DFT results

* baddeleyite-type hafnium oxide, pair made of a zirconium-on-hafnium substitution and copper at an interstitial site, charge 0, spin 1/2, about C1 symmetry, nucleus: Hf with 7 O at 2.04 to 2.28 Å, 3.45 Å from the atom with the most spin: HSE06 (remark: hardly checked against measurements for such a metal; this charge is never the stable one; the isotropic part lacks core polarization) isotropic ¹⁷⁷Hf hyperfine coupling a 38.4 MHz, axial ¹⁷⁷Hf hyperfine coupling b (A∥ = a + 2b) 1.11 MHz